Computed values

When an Al–N defect pair (Al_C–N_C) in diamond (C) (charge +1, spin 1/2, about Cs symmetry, nucleus: C with 4 C at 1.52 to 1.55 Å, 2.36 Å from the atom with the most spin, mean of 2 alike, the higher in isotropic coupling's size of 2 such) is calculated with DFT-HSE06 (remark: probably depends on the cell's size), the carbon-13 contact hyperfine coupling is 7.86 MHz, the b(¹³C) (where A∥ = a + 2b) is 3.49 MHz, the Voronoi atomic spin population ρ is 0.023 electrons, the atomic s spin population ρ_s (PAW sphere) is 0.002 electrons and the atomic p spin population ρ_p (PAW sphere) is 0.018 electrons.
When a C–C defect pair (C_Si–C_Si) in 4H-CSi (4H polytype, charge +1, spin 1/2, on the quasi-cubic site of Si and the quasi-cubic site of Si, about C1 symmetry, nucleus: C with 4 C at 1.56 to 1.67 Å, part of the defect, 1.56 Å from the atom with the most spin) is calculated with r2SCAN on HSE06 geometries (remark: in a test radical the isotropic part was over 25% off the all-electron value), the carbon-13 contact hyperfine coupling is -22.2 MHz and the b(¹³C) (where A∥ = a + 2b) is 0.63 MHz.